Computed values

When Pt3CuZn2 (P4/mmm) is calculated with DFT (r2SCAN), the electrons per atom (filled shells, Pt 5d) is 9.3, the band centre from the Fermi level (filled shells, Pt 5d) is -3.17 eV, the electrons per atom (filled shells, Cu 3d) is 9.7, the band centre from the Fermi level (filled shells, Cu 3d) is -2.32 eV, the electrons per atom (filled shells, Zn 3d) is 10 and the band centre from the Fermi level (filled shells, Zn 3d) is -7.29 eV.